First-principles data

PBEsol on rescaled r2SCAN geometries predicts that a free-standing 2.92 nm thick (111) film of cubic tantalum mononitride [Fm-3m, #225] (23 atomic layers, both faces Ta-terminated, 300 K, current along [10-1]) (remark: not checked against measurements) has a ballistic conductance per width G/W at -0.2 eV relative to the Fermi level of 35.9 G₀/nm, a ballistic conductance per width G/W at -0.1 eV relative to the Fermi level of 35.0 G₀/nm, a ballistic conductance per width G/W at +0.1 eV relative to the Fermi level of 35.7 G₀/nm and a ballistic conductance per width G/W at +0.2 eV relative to the Fermi level of 38.6 G₀/nm.